Computed values

LAK on r2SCAN geometries run on amorphous InGaZnO4 (cooled at 3 K/ps), O atom (of a hydroxyl; neighbours Zn at 1.95 Å (which has 4 O), In at 2.17 Å (4 O); H at 0.984 Å; 0.98 Å from the defect) at interstitial H (charge -1; as a hydroxyl; nearest metals Ga at 2.5 Å, Zn at 2.5 Å, In at 2.6 Å, In at 2.6 Å and Zn at 3.3 Å) (remark: such values missed their lab check; a learned potential made the glass; it may ionize in a larger cell; metals trap two of the electrons, and in HSE06 such forms are almost never as stable as charge +1) finished: ¹⁷O quadrupole coupling C_Q (eQV_zz/h) = -4.59 MHz, asymmetry parameter of the nuclear quadrupole interaction = 0.64
r2SCAN+rVV10 run on bare α-quartz SiO2(0001), closed by siloxane bridges, gain peak (mostly the antisymmetric C-H stretch of CH3 bonded to N) in the infrared difference spectrum (after less before, reacting groups only, field normal to the surface, 20 cm-1 line width) of the step Hf(NEtMe)4 → Hf(NEtMe)3* + NEtMe*, 1.4 nm² surface cell (remark: not checked against measurements; the product may have lower forms) finished: increase in infrared intensity per cell (equivalent single line of the same height) = 54 km/mol